{"compound": "tetragonal Al₂Ti₂Hf", "space_group": "P4/mbm", "system": "(100) surface, 7.4 Å film", "method": "PBEsol", "work function Φ [eV]": 3.95}
{"compound": "tetragonal Sn₄Au₅Cu", "space_group": "I4", "system": "(110) surface, 17.8 Å film", "method": "BLYP", "work function Φ [eV]": 3.85}
{"compound": "hexagonal cesium graphite (CsC₈)", "space_group": "P6/mmm", "system": "(101̄0) surface, 12.9 Å film", "method": "PBEsol", "work function Φ [eV]": 2.84}
{"compound": "tetragonal RuTa₄", "space_group": "I4/m", "system": "(100) surface, 3.6 Å film", "method": "HSE06", "work function Φ [eV]": 4.05}